Simulation summary

Nb1 Rh1 (P4/mmm, No. 123), biaxially strained by +1.6% in the (100) plane
functional: HSE06 hybrid DFT
min. optical phonon freq. at Γ (imag. as negative): 148.3 cm⁻¹

In1 Mg2 Rh3 (Cmmm, No. 65)
functional: PET-OMat-S (machine-learned potential)
min. optical phonon freq. at Γ (imag. as negative): 74.07 cm⁻¹

K2 Li1 Na1 Te4 Zn2 (C222, No. 21)
functional: GGA-PBEsol
min. optical phonon freq. at Γ (imag. as negative): 49.85 cm⁻¹
direction-averaged optical dielectric constant: 6.471
n_avg (long-wavelength limit, mean over directions): 2.544

chalcopyrite ZnGeSb₂
functional: HSE06 hybrid DFT
min. optical phonon freq. at Γ (imag. as negative): 54.82 cm⁻¹

Ca2HfNbSb4 (P2/m)
functional: HSE06 hybrid DFT
min. optical phonon freq. at Γ (imag. as negative): 42.49 cm⁻¹

S2 Se1 Sn3 Te3 (R3, No. 146)
functional: rVV10
min. optical phonon freq. at Γ (imag. as negative): 39.62 cm⁻¹

Nb1 Pt4 V3 (I4/mmm, No. 139)
functional: PET-MAD-S 1.6 (machine-learned potential)
min. optical phonon freq. at Γ (imag. as negative): 78.53 cm⁻¹

C1 Ge5 Si2 (Cmm2, No. 35)
functional: GGA-PBEsol
min. optical phonon freq. at Γ (imag. as negative): 81.73 cm⁻¹

Nb4RuMo3 (P4/mmm)
functional: GGA-PBEsol
min. optical phonon freq. at Γ (imag. as negative): 65.56 cm⁻¹
phonon-limited basal-plane resistivity at room temperature: 8.955 μΩ cm
phonon-induced electrical resistivity in the c direction at room temperature: 15.77 μΩ cm
electron-phonon coupling strength λ: 0.371
electron mean free path λ (300 K): 10.48 nm

Ti3C (R-3c), on the lattice of Ti3O
functional: SevenNet-0 (machine-learned potential)
min. optical phonon freq. at Γ (imag. as negative): 120.0 cm⁻¹

Se3 Ti1 (P2₁/m, No. 11), shear strain of +3.6% between the [010] and [100] directions
functional: DFT-LDA
min. optical phonon freq. at Γ (imag. as negative): 47.21 cm⁻¹

Ca1 Hf1 Na2 Te4 (P2/m, No. 10), biaxially strained by -2.4% in the (001) plane
functional: PET-OMAD-S (machine-learned potential)
min. optical phonon freq. at Γ (imag. as negative): 45.11 cm⁻¹

HfZrMoRh (P4mm), at 6 GPa
functional: r2SCAN meta-GGA
min. optical phonon freq. at Γ (imag. as negative): 96.98 cm⁻¹

C5 Si3 Ta2 (P3m1, No. 156), [0001] axis strained uniaxially by -2.25%
functional: SevenNet-l3i5 (machine-learned potential)
min. optical phonon freq. at Γ (imag. as negative): 49.17 cm⁻¹

ZnFe7N2 (I4/mmm)
functional: GGA-PBEsol
min. optical phonon freq. at Γ (imag. as negative): 35.07 cm⁻¹

MnCo2Al (Fm-3m), -1.2% biaxial strain in the (111) plane
functional: r2SCAN meta-GGA
min. optical phonon freq. at Γ (imag. as negative): 251.3 cm⁻¹